Formula, Space group, Theory, Average nearest-neighbor distance around W (CN = 8) [Å], Average nearest-neighbor distance around Re (CN = 8) [Å]
monoclinic W3Re2Ta2, #8, DFT-r2SCAN, 2.749, 2.746